First-principles data

We ran HSE06+BSE on LaTeO3F (P-1) (-0.5% uniaxial strain parallel to [100]) (remark: doubtful) and found that its binding energy E_bind of the lowest momentum-direct exciton is 1.261 eV, its lowest optically allowed excitonic transition energy is 3.885 eV and its n(589 nm) with excitonic effects is 1.917.

We ran HSE06+BSE on BN (P-6m2) (+0.5% uniaxial strain along [0001]) and found that its binding energy E_bind of the lowest momentum-direct exciton is 0.695 eV, its lowest optically allowed excitonic transition energy is 5.117 eV and its n(589 nm) with excitonic effects is 2.175. Experiment gives unstrained BN (hexagonal, P63/mmc) an exciton binding energy of 130 meV. Experiment gives unstrained BN (phase not stated) a refractive index of 2.1.

We ran HSE06+BSE on TlSbF6 (R-3m) (+3% shear strain between [1-100] and [11-20]) and found that its binding energy E_bind of the lowest momentum-direct exciton is 2.066 eV, its lowest optically allowed excitonic transition energy is 4.175 eV and its n(589 nm) with excitonic effects is 1.745.

When K2CaH3F (Immm) (-1% biaxial strain parallel to (001)) is calculated with HSE06+BSE, the binding energy E_bind of the lowest momentum-direct exciton is 1.146 eV, the lowest optically allowed excitonic transition energy is 3.369 eV and the n(589 nm) with excitonic effects is 1.879.